[transition-state theory on rev-vdW-DF2//r2SCAN+rVV10] α-cristobalite SiO2(101) with 4.9 single silanols per nm², etch step (*NH)(*O)2SiF + HCl(g) → (*NH)(*O)SiClF + *OH (HCl breaking the Si-O back bond; NH in place of one of the site's O neighbours), 1.63 nm² cell (remark: r2SCAN+rVV10 missed its lab check on barriers): log10 of the elementary-step rate per free surface site in s⁻¹ from the gas at p = 1 Torr and T = 25 °C = -18.1, log10 of the elementary-step rate per free surface site in s⁻¹ from the gas at p = 1 Torr and T = 250 °C = -9.3, log10 of the elementary-step rate per free surface site in s⁻¹ from the gas at p = 1 Torr and T = 600 °C = -4.6, common logarithm of the rate coefficient in s⁻¹ for crossing the barrier from the adsorbed state at 25 °C = -13.2, common logarithm of the rate coefficient in s⁻¹ for crossing the barrier from the adsorbed state at 250 °C = -2.3, common logarithm of the rate coefficient in s⁻¹ for crossing the barrier from the adsorbed state at 600 °C = 3.4
[RPBE] Ti substituting for Ru at the coincidence interface of RuAl(110) with O-terminated α-quartz SiO2(0001), one solute atom per 1.26 nm², matched at 10:6 surface cells, rotated by 0°, SiO2 strained by 1.1% and -1% (remark: the same calculation in r2SCAN missed its lab check; an idealized interface, with no sites tried inside the SiO2; the partner has distorted; the host has moments that may be an artifact; the interface was relaxed in a higher electronic state; the conductor would break within itself first; the fracture surfaces are metastable; the bare oxygen-rich face may have a lower form): free-surface minus interface segregation energy per solute atom (Rice-Wang, negative = embrittling), with the solute on the RuAl fracture surface = 0.20 eV
[HSE] O vacancy whose neighbors include 2 N in place of 2 O, near the interface of a-Al2O3 on a-InGa3Zn2O8, 0.3 Å into the amorphous InGa3Zn2O8 from interface 1 (remark: one site in one model; involves a charge at which two N have bonded as N2 or its anion): net spin polarization N↑ − N↓ in charge state +5 = 1 μB, Hirshfeld spin population of the most spin-polarized atom, N, charge state +5 = 0.41 μB
[r²SCAN] a-InGaZnO4 cooled at a rate of 270 × 10¹² K/s, In atom (bonded to 5 O; 3.38 Å from the defect) at interstitial H (charge +1; as a hydroxyl; nearest metals Ga at 2.4 Å, Zn at 2.5 Å, Ga at 3.2 Å, Ga at 3.3 Å and In at 3.4 Å) (remark: not checked against measurements; a learned potential made the glass; without the cell's charged background, about 0.2 eV higher per unit of positive charge; with the core hole its sign may differ): In 1s binding energy shift without final-state effects, relative to the In average in the defect-free film = 0.23 eV, In 1s binding energy shift in the initial-state approximation, relative to the same atom without the defect = 0.01 eV
[HISS] silicon vacancy (V_Si) in the vicinity of the Si(111)-SiO2 interface, 4.9 Å into the Si from interface 1, at a site bonded to 4 Si (remark: one site in one model; a nearby site is lower; a lower state of another sort isn't counted; the defect moves or rebonds away from this site; the same calculation in HSE06 missed its lab check): effective electron correlation energy, U_eff, of the defect in charge state -1 = 0.53 eV
[rev-vdW-DF2 with HSE06 band edges] tetragonal MgZnSe2 (space group P-4m2), Co on the Mg site, an ordered alloy, with the pure elements as reservoirs (remark: not checked against measurements): formation energy for EF in the middle of the band gap = 2.79 eV, energetically most favorable charge state, Fermi level halfway between VBM and CBM = 0.00 e
[optB86b-vdW] van der Waals heterostructure of monolayer MoS2 on polar monolayer Al2Se3 (α-In2Se3 structure), 2×2 on √3×√3 cells, rotated by 30°, the polar layer strained to fit, as the polar layer's dipole switches from away from MoS2 to toward it (remark: not checked against measurements; sensitive to the choice of valence shells): change in total energy per unit area = 0.27 meV Å⁻²
[GGA-PBEsol] bare Cu(111) surface, band of the rock of CH3 bonded to Si (the highest in wavenumber of 3 such; 3 modes per cell) at the reacting site after the step SiMe3(NMe2) → SiMe3* + NMe2*, 0.9 nm² cell (remark: not checked against measurements; the product may have lower forms): IR intensity per cell with the field normal to the surface = 39 km/mol
[PBE0-D3(BJ)//ωB97X-D3(BJ)] gas-phase dissociative ionization e⁻ + ScCl2(NHtBu) → ScCl2 + NHtBu⁺ (rearranged) + 2 e⁻ (remark: not checked against measurements): 0 K thermochemical threshold energy = 9.12 eV
[rev-vdW-DF2//r2SCAN+rVV10] rearranged form of fluorinated hexagonal La2O3(0001), with F, after replacing 3.3 O per nm² by 2 F each, reaction O(surface) + F2(g) → 2 F(surface) + 1/2 O2(g), 1.20 nm² cell (remark: not checked against measurements; a rebuilt layer, which a real surface needn't reach; the slab may be too thin): average reaction energy from zero to this coverage = -5.12 eV
[GGA-PBEsol] perovskite-structured SrTiO3, (001) film at 0% biaxial strain, space group Cc, pseudocubic axes a ≤ b (remark: the same calculation in r2SCAN+rVV10 missed its lab check; functionals disagree on how polar it is; the cell is polar, so this may be a frozen ferroelectric's response; its symmetry isn't settled; r2SCAN+rVV10 missed a lab check of how strain shifts anatase's soft mode; omits the quantum motion that keeps real SrTiO3 non-polar): proportion of the ionic dielectric response along a arising from the soft phonon = 0.25, b-axis soft-mode contribution normalized to the b-axis ionic dielectric constant = 0.25
[transition-state theory on PBEsol with r2SCAN+rVV10's prefactor] single Co adatom on the Ta(110) surface alloy with 25 at.% Mo in the outermost layer (remark: not checked against measurements; functionals disagree on its spin; the added element's arrangement is assumed): jump rate per path along the easiest diffusion direction at 25 °C = 1.0 s⁻¹, jump rate per path along the easiest diffusion direction at 100 °C = 320 s⁻¹, jump rate per path along the easiest diffusion direction at 250 °C = 220000 s⁻¹, jump rate per path along the easiest diffusion direction at 400 °C = 8.6e+06 s⁻¹